{"compound": "CdHg2ZnS4", "space_group": "Cm", "system": "-1.5% uniaxial strain along [100]", "method": "r²SCAN", "remark": "without LO-TO splitting", "highest optical phonon frequency at Γ [cm-1]": 317}
{"compound": "cubic Li₂RuIn intermetallic", "space_group": "F4̄3m", "method": "GGA-PBEsol", "remark": "without LO-TO splitting", "highest optical phonon frequency at Γ [cm-1]": 393}
{"compound": "monoclinic GaAl₃N₃As", "space_group": "Pm", "system": "[100] axis strained uniaxially by +1.6%", "method": "PET-OMat-S (machine-learned potential)", "remark": "without LO-TO splitting", "highest optical phonon frequency at Γ [cm-1]": 700}
{"compound": "hcp Al", "system": "applied [11̄00]–[0001] shear of +1.2%", "method": "DFT-LDA", "remark": "without LO-TO splitting", "highest optical phonon frequency at Γ [cm-1]": 329}
{"compound": "rhombohedral gallium oxide Ga₂O₃", "space_group": "R3̄", "system": "external pressure of 3 GPa", "method": "r²SCAN", "remark": "without LO-TO splitting", "highest optical phonon frequency at Γ [cm-1]": 706, "experiment": "Ga2O3 (β, C2/m) at ambient pressure: highest zone-centre phonon = 766.7 cm⁻¹ (298 K, Ag(10), highest Raman-active mode)"}
{"compound": "hexagonal sodium iridium telluride NaIrTe₂", "space_group": "P6₃/mmc", "system": "-1.5% biaxial strain parallel to (0001)", "method": "PBE0", "remark": "without LO-TO splitting", "highest optical phonon frequency at Γ [cm-1]": 200}
{"compound": "Au3AgZn4", "space_group": "R-3m", "system": "+3.38% shear strain between [0001] and [11-20]", "method": "r²SCAN", "remark": "without LO-TO splitting", "highest optical phonon frequency at Γ [cm-1]": 160}
{"compound": "trigonal B₃PAsSb", "space_group": "P3m1", "system": "external pressure of 8 GPa", "method": "r²SCAN", "remark": "without LO-TO splitting", "highest optical phonon frequency at Γ [cm-1]": 831}
{"compound": "monoclinic RbAuSeS₂", "space_group": "C2/c", "method": "MACE-MPA-0 (machine-learned potential)", "remark": "doubtful: it relaxed to a cell whose proportions differ from the given one's by over 8%; without LO-TO splitting", "highest optical phonon frequency at Γ [cm-1]": 355}
{"compound": "rhombohedral lead bismuth hafnium oxide PbBi₂HfO₆", "space_group": "R3", "method": "r²SCAN", "remark": "without LO-TO splitting", "highest optical phonon frequency at Γ [cm-1]": 613}
{"compound": "monoclinic cesium potassium cadmium oxide CsKCdO₂", "space_group": "C2/m", "method": "GGA-PBEsol", "remark": "without LO-TO splitting", "highest optical phonon frequency at Γ [cm-1]": 431}
{"compound": "tetragonal Ni₂AuCu₃ intermetallic", "space_group": "P4/mmm", "method": "HISS", "remark": "without LO-TO splitting", "highest optical phonon frequency at Γ [cm-1]": 255}
{"compound": "RuRh", "space_group": "P-6m2", "method": "GGA-PBEsol", "remark": "without LO-TO splitting", "highest optical phonon frequency at Γ [cm-1]": 252}
{"compound": "tetragonal molybdenum tantalum niobium carbide MoTaNbC₃", "space_group": "P4mm", "method": "PET-OMat-S (machine-learned potential)", "remark": "without LO-TO splitting", "highest optical phonon frequency at Γ [cm-1]": 615}
{"compound": "triclinic calcium magnesium bismuth nitride CaMg₃Bi₂N₆", "space_group": "P1", "method": "r²SCAN", "remark": "without LO-TO splitting", "highest optical phonon frequency at Γ [cm-1]": 664}
{"compound": "trigonal In₃GaSb₂As₆", "space_group": "P3m1", "method": "r²SCAN", "remark": "without LO-TO splitting", "highest optical phonon frequency at Γ [cm-1]": 230}